Calculated properties

At the r2SCAN+rVV10 level, the (10-1) surface of Ba2SiTe4 [P21/m] shows a surface energy of 0.30 J/m².

According to r²SCAN, the (110) surface of pyrochlore Lu2Ti2O7 [Fd-3m] has a surface energy of 1.34 J/m².

According to r2SCAN+rVV10, the (001) surface of NbAu3 [I4/mmm] has a surface energy of 1.61 J/m².

At the r²SCAN level, the (100) surface of Mn2GaGe [P21] shows a surface energy of 1.08 J/m².